According to r²SCAN+rVV10, a rearranged form of bare C54-TiSi2(001), after adsorbing 5.1 O per nm² (1.57 nm² cell) (remark: a rebuilt layer, which a real surface needn't reach; from a provisional projection) has an average ICOHP of intact back bonds to Si and Ti before modification, for surface Ti that bonds to 1 added O of -1.75 eV and a mean back-bond ICOHP after the modification step for surface titanium bearing 1 added O (intact bonds to silicon and titanium only) of -1.59 eV.

At the rev-vdW-DF2 level, the transition state for diffusion of F into the Al-terminated θ-CuAl2(001) surface (1.4 F atoms/nm², between its most stable site on the surface and that up to 2.15 Å deep) shows a ν_⊥(F) (lower of two modes perpendicular to the path, fixed host) of 153 1/cm and a ν_⊥(F) (higher of two modes perpendicular to the path, fixed host) of 229 1/cm.

According to rev-vdW-DF2, the band of the antisymmetric Si-Cl stretch of Cl bonded to Si (one mode per cell) at the reacting site after the step O-H* + Si(nPr)Cl3 → O-Si(nPr)Cl2* + HCl on SiO2 (amorphous, surface OH: 4.1 nm⁻²) (1.5 nm² cell) (remark: such values missed their lab check in r2SCAN+rVV10; one small patch, and a learned potential made the glass; the product may have lower forms) has a wave number (harmonic) of 543 1/cm.

According to r²SCAN on r²SCAN+rVV10 geometries, a surface Al atom (bonded to 9 Al, and to C of the adsorbate; 0.1 Å above the adsorbate-free surface's top heavy atom) beside the adsorbed product of the step W(CO)6 → W(CO)5* + CO* on adsorbate-free Al (111) facet (coverage 0.91 per nm²) (remark: the product may have lower forms) has a ground-state q_Bader(Al) of 0.61 e and an atoms-in-molecules (AIM) charge on Al with the core vacancy present and its charge counted of -0.72 e.

At the DD-RSH-CAM level, Si on O's site in cubic Sc2O3 (Ia-3) (remark: a charge may not be stable; the host's gap may be too wide) shows an ε(0/−) − E_v of 5.85 eV, an E_c − ε(0/−) of 1.43 eV, an ε(−/2−) − E_v of 5.87 eV and an E_c − ε(−/2−) of 1.41 eV.

According to r²SCAN, C on Ga's site in Ga7AlAs8 (F-43m) (an ordered alloy, on the 4a site with 4 As neighbours at a mean 2.46 Å) has a closest carbon–arsenic distance, charge state +1 of 2.11 Å, a magnitude of the C displacement from its lattice site for defect charge +1 of 0.02 Å, a closest carbon–arsenic distance, charge state 0 of 2.13 Å, a magnitude of the C displacement from its lattice site for defect charge 0 of 0.02 Å, a closest carbon–arsenic distance, charge state -1 of 1.99 Å and a magnitude of the C displacement from its lattice site for defect charge -1 of 1.08 Å.

At the r²SCAN level, an In atom (bonded to 5 O; 3.84 Å from the defect) at interstitial H (charge -1; as a hydroxyl; nearest metals Zn at 2.5 Å, Zn at 2.7 Å, In at 2.8 Å, In at 2.8 Å and In at 2.9 Å) in non-crystalline In-Zn oxide of metal composition In:Zn = 5:1 (remark: not checked against measurements; a learned potential made the glass; it may ionize in a larger cell; metals trap two of the electrons, and in HSE06 such forms are almost never as stable as charge +1; without the cell's charged background, about 0.2 eV higher per unit of positive charge; with the core hole its sign may differ) shows an initial-state In 1s core-level binding energy shift relative to the In average in the defect-free film of 0.15 eV and an initial-state contribution to the In 1s binding energy shift, referenced to the same atom with no defect present of -0.07 eV.

According to PBEsol, wurtzite-structure AlN containing 25 at.% calcium and 25 at.% tin relative to total cations (stress-free, one quasi-random Al24Ca12Sn12N48 cell) (remark: the gap is narrow, which makes responses unsure) has an ε_11^S (static, ⊥ c) of 11.12 and an ε_zz (static, z ∥ c) at constant strain of 13.13.

At the rev-vdW-DF2 level, *RuHF4 → *RuF4 + *H on the Al/Ru-terminated RuAl(110) facet (remark: this method missed its lab check) shows an E_a from the adsorbed reactant of 0.17 eV.

At the HSE06 level, an iron–germanium defect pair (Fe_Ga–Ge_Ga) in alpha-GaN (net spin 5 μB at charge +1 and 4 μB at charge 0) (remark: such values missed their lab check) shows a Franck–Condon energy E_FC in final charge state +1, from the ground-state geometry of initial charge state 0 of 0.55 eV, an electron–phonon coupling strength (Huang–Rhys factor) in charge state +1, from the geometry of charge state 0 of 7.8, an effective mode energy in charge state +1, one-dimensional +1/0 configuration coordinate of 65 meV, a Franck–Condon energy E_FC in final charge state 0, from the ground-state geometry of initial charge state +1 of 0.53 eV, an electron–phonon coupling strength (Huang–Rhys factor) in charge state 0, from the geometry of charge state +1 of 7.9 and an effective mode energy in charge state 0, one-dimensional +1/0 configuration coordinate of 61 meV.

According to ωB97M-V//r²SCAN+rVV10, the ligand transfer F* + BCl3 → Cl* + BFCl2, which hands Cl to a top Ga atom (originally bonded to 3 F and 2 O) on fluorinated β-Ga2O3(010), with 11.6 F per nm² (1.37 nm² cell) (remark: not checked against measurements; the ligand ends on another atom; the surface is metastable, as it has a lower form) has an energy of the separated products relative to the separated reactants of -0.99 eV.

At the harmonic transition-state theory on RPBE//rev-vdW-DF2 level, the elementary step Ru(cyclo[C(CHCH3)CHCHCHCHCH])(ads) → Ru(ads) + cyclo[C(CHCH3)CHCHCHCHCH](ads) on the Ru(10-11) surface (remark: an adsorbate's ring lies on the surface, and has nearly left its metal; close to its periodic image, so may depend on the cell's size) shows a log10 of the forward rate coefficient in s⁻¹ at 200 °C of -0.6, a log10 of the forward rate coefficient in s⁻¹ at 300 °C of 1.7 and a log10 of the forward rate coefficient in s⁻¹ at 400 °C of 3.3.

At the RPBE//rev-vdW-DF2 level, MoI2_ads + H_ads → MoI_ads + HI_ads on mixed Mo/Si-terminated tetragonal MoSi2(110) (remark: a lower path, on which other bonds change too, may exist) shows a barrier height from the separately adsorbed reactants of 1.97 eV.

According to PBEsol on r²SCAN geometries, tin diffusion by exchange with a vacancy in TiB2 (P6/mmm) (on Ti's site, paired with a vacancy of Ti) (remark: not checked against measurements; an upper bound; activation energies built on it missed their lab check) has an E_m in the (001) plane of 5.90 eV, an E_m (3D), upper bound of 9.02 eV and a peak energy of the highest impurity–vacancy exchange step, measured from the most strongly bound impurity–vacancy pair of 1.24 eV.

At the r²SCAN on HSE06 geometries level, interstitial H next to interstitial O in cubic Y2O3 (Ia-3) (charge 0, spin 1/2, about C1 symmetry, nucleus: O with 1 O at 2.23 Å and 4 Y at 2.25 to 2.47 Å, part of the defect and with the most spin) (remark: this charge is never the stable one) shows a C_Q(¹⁷O) of -10.5 MHz and a N↑ − N↓ in the atom's Voronoi cell of 0.571 electrons.

According to r²SCAN+rVV10, the reaction Si-H + HCl → Si-Cl + H2 of one molecule with one Si-H bond in a-SiCN:H (21 at.% H, Si46N32C26H28) (at one 1.49 Å bond picked for a low transition state, with the attacked Si bonded to 1 H and 3 C, and the leaving H to 1 Si, at the transition state) (remark: the glass is a bond-switching model) has a Bader charge on the attacked Si atom of 2.68 e, a net atomic charge of the leaving H from Bader analysis of -0.32 e, a Bader charge of the molecule-derived Cl of -0.68 e and a transferred-H Bader charge of 0.20 e.

At the binary-encounter-Bethe (BEB) theory on G0W0 levels//ωB97X-D3(BJ) level, gaseous GeH(OMe)2 (name: hydridodimethoxogermanium) (remark: not checked against measurements) shows a total electron ionization cross section at 10 eV of 0.156 Å², a total electron ionization cross section at 12 eV of 0.584 Å², a total electron ionization cross section at 15 eV of 1.81 Å², a total electron ionization cross section at 20 eV of 4.65 Å², a total electron ionization cross section at 30 eV of 8.90 Å² and a total electron ionization cross section at 50 eV of 12.5 Å².

At the HSE06 on r²SCAN geometries level, an O atom (neighbours Ga at 1.83 Å (which has 4 O), Zn at 1.94 Å (4 O), In at 2.11 Å (5 O); 3.02 Å from the defect) at an O vacancy (charge +2; the missing O was bonded to 1 In, 2 Ga and 1 Zn; nearest metals Ga at 2.1 Å, Ga at 2.3 Å, In at 2.7 Å, Ga at 3.0 Å and Zn at 3.0 Å) in amorphous mixed oxide of indium, gallium and zinc in the atomic proportions 2:1:1 (remark: such values missed their lab check; a learned potential made the glass; includes a lasting rearrangement of the glass; the sign means little, as η is near 1) shows a C_Q(¹⁷O) of 4.18 MHz and an electric field gradient asymmetry parameter of 0.94.

At the r²SCAN ΔSCF on r²SCAN+rVV10 geometries level, a Cr atom (bonded to 6 C) of intact adsorbed Cr(CO)6 on OH-terminated m-HfO2(-111) (terminal OH: 2.3 nm⁻², bridging OH: 2.3 nm⁻²) (coverage 0.76 per nm²) (remark: its lab check passed, but had no case like this; its calibration, in a metal, may not carry over; a bond of the surface opens; less sure for a transition metal in a compound) shows an E_B(Cr 2p3/2) (adsorbate-free surface E_vac = 0, calibrated to one experimental line) of 579.93 eV.

At the r²SCAN with HSE06 band edges level, an iridium dopant on an aluminum site in ordered Ga0.125Al0.875N (Cm) (an ordered alloy, on the 4b site with 4 N neighbours at a mean 1.89 Å) shows a highest stable charge state of 2 e.

At the HSE06 level, a silicon–vacancy defect pair (Si_B–Vac_B) in hexagonal BN (at the measured lattice, charge -1, spin 1/2, about C1 symmetry, nucleus: N with 3 B at 1.43 to 1.47 Å, 2.43 Å from the atom with the most spin) shows a nitrogen-14 hyperfine interaction tensor eigenvalue closest to zero of 8.88 MHz, an intermediate-magnitude principal value of the ¹⁴N hyperfine tensor of 8.92 MHz, a ¹⁴N hyperfine A-tensor eigenvalue with the largest absolute value of 14.2 MHz and a core-polarization contribution to the ¹⁴N isotropic hyperfine coupling constant of -1.49 MHz.

According to rev-vdW-DF2, chd* → cyclo[CH2CHCHCHCHCH]* + H* on the (110) facet of Mo precovered with 10.7 F per square nanometre (1.12 nm² cell, chd: 1,3-cyclohexadiene) (remark: this method missed its lab check on clean surfaces' barriers; the layer rearranges into a higher form than its reference, and a lower one may exist; the layer has a lower arrangement that the search missed) has an E_a from the adsorbed reactant of 0.24 eV.

According to r²SCAN, a Ga atom (bonded to 5 O; 3.43 Å from the defect) at interstitial H (charge -1; as H on metal; nearest metals Ga at 1.5 Å, Ga at 2.6 Å, Ga at 2.8 Å, Ga at 3.4 Å and Zn at 3.4 Å) in amorphous mixed oxide of indium, gallium and zinc in the atomic proportions 1:2:1 (remark: such values missed their lab check; a learned potential made the glass; usually not the lowest form at this charge; includes a lasting rearrangement of the glass) has a nuclear quadrupole coupling constant C_Q of ⁷¹Ga of 9.5 MHz and an electric field gradient asymmetry parameter of 0.89.

At the optB88-vdW//rev-vdW-DF2 level, the reaction Mo(N(CH3)2)4(NH)* + H* → Mo(N(CH3)2)3(NH)* + HN(CH3)2* on Mo/N-terminated β-Mo2N(001) (remark: this method puts whole depositions too far uphill) shows a ΔE_rxn (species adsorbed separately) of -1.00 eV.